* C$_{6}$H$_{14}$N$_{4}$O$_{6}$Zn (No. 2): r2SCAN+rVV10 field gradient Vzz (Zn) 3.98 ×10²¹ V/m², field gradient's asymmetry (Zn) 1, quadrupole coupling size (Zn) 11.7 MHz, highest NQR line (Zn) 3.11 MHz